We ran SevenNet-0 (machine-learned potential) on the neutral Si self-interstitial in AgRbSiF$_6$ (P312) (27-atom supercell, referenced to the pure elements) and found that its formation energy is 2.54 eV. When the neutral Cu interstitial in Zn$_4$SSe$_3$ (P3m1) (32-atom supercell, referenced to the pure elements) is calculated with DFT-LDA (remark: doubtful: it includes the strain energy of another functional's geometry), the formation energy is 2.39 eV. When the neutral vanadium vacancy in VTi$_2$CN$_2$ (I4mm) (30-atom supercell, referenced to the pure elements) is calculated with r2SCAN+rVV10 (remark: doubtful: it includes the strain energy of another functional's geometry), the formation energy is 2.30 eV. We ran HSE06 hybrid DFT on the neutral S vacancy (site 2 of 6) in ZnCd$_5$S$_6$ (Pm) (24-atom supercell, referenced to the pure elements) (remark: doubtful: it includes the strain energy of another functional's geometry) and found that its formation energy is 2.87 eV. When a neutral Mg-on-Zn antisite (site 4 of 5) in MgZn5SSe5 (Pm) (24-atom cell, from the pure elements) is calculated with r2SCAN+D3(BJ)+SOC (remark: doubtful: it includes the strain energy of another functional's geometry), the formation energy is -1.27 eV. When neutral antisite Ca on the Sc sublattice in AlPt$_2$ScCa (I-4m2) (45-atom supercell, referenced to the pure elements) is calculated with r2SCAN+SOC (remark: doubtful: it includes the strain energy of another functional's geometry), the formation energy is 1.40 eV. When neutral antisite Ga on the Sb sublattice (site 6 of 6) in Al$_3$Ga$_5$As$_2$Sb$_6$ (Pm) (32-atom supercell, referenced to the pure elements) is calculated with PET-MAD-S 1.6+D3(BJ) (machine-learned potential), the formation energy is 1.45 eV. We ran r2SCAN meta-GGA on the neutral H interstitial in CoCN$_2$ (P6$_3$/mmc) (32-atom supercell, referenced to the pure elements) (remark: doubtful: the cells may differ in a second way, such as a distortion that only some of them made, so their differences needn't come from the stated change) and found that its formation energy is -0.87 eV. When a neutral Y-on-Ca antisite in CaMg6Y (P4/mmm) (32-atom cell, from the pure elements) is calculated with HSE06 hybrid DFT (remark: doubtful: it includes the strain energy of another functional's geometry), the formation energy is -0.27 eV. We ran SevenNet-l3i5 (machine-learned potential) on the neutral Sr self-interstitial in Al$_7$Ag$_2$Y$_2$Sr (C2/m) (36-atom supercell, referenced to the pure elements) and found that its formation energy is 4.04 eV. When the neutral In vacancy (site 4 of 5) in Al$_3$In$_5$Sb$_8$ (Pm) (32-atom supercell, referenced to the pure elements) is calculated with GGA-PBEsol (remark: doubtful), the formation energy is 2.14 eV. When a neutral B interstitial in CuIn (P63/mmc) (24-atom cell, Cu-rich) is calculated with optB88-vdW (remark: doubtful: it includes the strain energy of another functional's geometry), the formation energy is 1.46 eV. When the neutral Li interstitial in Bi$_3$CuO$_6$ (P2/m) (40-atom supercell, referenced to the pure elements) is calculated with HSE06 hybrid DFT (remark: doubtful: it includes the strain energy of another functional's geometry), the formation energy is -1.36 eV. When neutral antisite Pt on the Ag sublattice in Al$_3$CuAgPt (Pmm2) (24-atom supercell, referenced to the pure elements) is calculated with r2SCAN+SOC, the formation energy is -0.99 eV. We ran r2SCAN meta-GGA on a neutral La interstitial in La2RhNi3Si4 (P-4m2) (30-atom cell, from the pure elements) and found that its formation energy is 4.96 eV. When the neutral Li interstitial in V$_2$TaTiO$_6$ (R3) (40-atom supercell, referenced to the pure elements) is calculated with r2SCAN meta-GGA, the formation energy is -0.33 eV. When the neutral Ti vacancy (site 1 of 2) in Mo$_5$VTi$_2$N$_4$ (Pmm2) (24-atom supercell, referenced to the pure elements) is calculated with PET-MAD-S 1.6 (machine-learned potential), the formation energy is 3.85 eV. When the neutral B interstitial in Ni$_8$Pt$_3$Nb (P3m1) (36-atom supercell, referenced to the pure elements) is calculated with GGA-PBEsol, the formation energy is 0.34 eV. When the neutral As vacancy (site 2 of 2) in Ti$_2$As (P31m) (As-rich environment, 54 atoms per supercell) is calculated with r2SCAN meta-GGA, the formation energy is 3.46 eV. When the neutral Sb self-interstitial in Bi$_4$Sb$_2$SeTe$_8$ (P3m1) (45-atom supercell, referenced to the pure elements) is calculated with MACE-MPA-0 (machine-learned potential) (remark: doubtful: it includes the strain energy of another functional's geometry), the formation energy is 1.35 eV. We ran r2SCAN meta-GGA on neutral antisite Ca on the Mg sublattice (next to 2 Ca and 10 Mg) in ZrMg$_{14}$Ca (P-6m2) (32-atom supercell, referenced to the pure elements) and found that its formation energy is 0.49 eV. We ran MACE-MPA-0 (machine-learned potential) on a neutral Ga vacancy (site 1 of 7) in Ga7BAs4Sb4 (P1) (32-atom cell, from the pure elements) and found that its formation energy is 1.00 eV. When a neutral C interstitial in Zr2Ta2MoC5 (C2/m) (30-atom cell, from the pure elements) is calculated with r2SCAN+SOC (remark: doubtful: it includes the strain energy of another functional's geometry), the formation energy is 3.41 eV. We ran HSE06 hybrid DFT on a neutral Mg vacancy in CaMg2Zn9 (C2/m) (36-atom cell, from the pure elements) (remark: doubtful: it includes the strain energy of another functional's geometry) and found that its formation energy is 1.32 eV.